DFT results

dissociation of adsorbed N2 into 2 N adatoms on Ru(10-15) with NH preadsorbed at 8.9 nm⁻², 1.35 nm² surface supercell by r²SCAN+rVV10//rev-vdW-DF2 (remark: not checked against measurements; the layer rearranges into a higher form than its reference, and a lower one may exist) -> ΔE_rxn (species adsorbed separately) -0.21 eV
reaction Hf(N(CH3)2)2CpN* → Hf(N(CH3)2)CpN* + N(CH3)2* on Hf/N-terminated HfN(100) by RPBE//rev-vdW-DF2 (remark: this method puts whole depositions too far uphill) -> ΔE_rxn (species adsorbed separately) -0.57 eV
reaction dmap* → CH3N(CH3)CH2C(CH3)O* + H* on Al-terminated NiAl(100), dmap: 1-dimethylamino-2-propoxide by rev-vdW-DF2 (remark: not checked against measurements) -> ΔE_rxn (species adsorbed separately) -0.30 eV
the reaction SiCl2N(CH3)2* → N(CH3)2* + SiCl2* on Mo/Si-terminated tetragonal MoSi2(110) by RPBE//rev-vdW-DF2 (remark: not checked against measurements) -> ΔE_rxn (species adsorbed separately) 0.28 eV